First-principles data

Compound  Symmetry  Theory  Tm 5d partial density of states at the Fermi level per eV per Tm atom
cubic Tm₅Mg₂₄  I4̄3m  DFT-r2SCAN  1.64